{"formula": "V_O near the a-La2O3/a-SiO2 interface", "case": "3.3 Å into the amorphous SiO2 from interface 1, at a site bonded to 2 Si", "xc": "HSE06 hybrid DFT", "remark": "one site in one model; not converged with the cell's size; this method missed its lab check", "(0/-2) charge transition level above the a-La2O3 VBM [eV]": 3.83, "CTL (0/-2) depth below the a-La2O3 CBM [eV]": 0.89, "(0/-2) charge transition level above the a-SiO2 VBM [eV]": 5.85, "CTL (0/-2) depth below the a-SiO2 CBM [eV]": 1.62}